DFT results

DFT-LDA predicts that WTiO4 in P-6m2 (remark: doubtful) has a DOS within ~0.2 eV of EF of 0.162 states/eV per atom. DFT-LDA predicts that Ta2NbSi6 in C222, orthorhombic ((001) plane strained biaxially by +3%) has a DOS within ~0.2 eV of EF of 0.348 states/eV per atom. WC gives HfTi2Si2 in I4/mmm, tetragonal a DOS within ~0.2 eV of EF of 0.686 states/eV per atom. LDA (VWN) gives fcc tantalum a DOS within ~0.2 eV of EF of 1.265 states/eV per atom and an average band velocity magnitude at EF of 5.483 10⁵ m/s. DFT-LDA predicts that NiSi in Pmmn (+1.2% uniaxial strain along [010]) has a DOS within ~0.2 eV of EF of 0.265 states/eV per atom, an average band velocity magnitude at EF of 5.870 10⁵ m/s, an E_strain of 0.496 meV per atom and a uniaxial normal stress (compression negative) of 0.749 GPa. optB88-vdW predicts that tantalum nitride (TaN) in P63/mmc, hexagonal has a DOS within ~0.2 eV of EF of 0.168 states/eV per atom and an average band velocity magnitude at EF of 4.044 10⁵ m/s. GGA-PBEsol predicts that BaN2 in C2/c has a DOS within ~0.2 eV of EF of 0.473 states/eV per atom. r²SCAN predicts that GaHF in F-43m, cubic (at 12 GPa) has a DOS within ~0.2 eV of EF of 0.529 states/eV per atom and an average band velocity magnitude at EF of 3.165 10⁵ m/s. GGA-PBE gives Cu2AgF4 in Cmmm a DOS within ~0.2 eV of EF of 0.511 states/eV per atom, a spin polarisation near the Fermi level of -96.82 % and a maximum local spin moment of 0.392 μ_B. AM05 gives copper(II) selenide (CuSe) in P42/mmc, tetragonal a DOS within ~0.2 eV of EF of 0.337 states/eV per atom and an average band velocity magnitude at EF of 7.652 10⁵ m/s. WC predicts that Mg2Pb in Fm-3m (remark: doubtful) has a DOS within ~0.2 eV of EF of 0.094 states/eV per atom. optB86b-vdW predicts that TaMoS2Te2 in P3m1 has a DOS within ~0.2 eV of EF of 0.623 states/eV per atom.